First-principles data

We ran HSE06 on monoclinic ordered Tl$_2$CSe$_{0.5}$S$_{2.5}$ (space group C2) (remark: doubtful: it includes the strain energy of another functional's geometry) and found that its enthalpy of mixing ΔH$_{mix}$ from the C2/c end members Tl$_2$CS$_3$ and Tl$_2$CSe$_3$ is -2.550 meV/atom.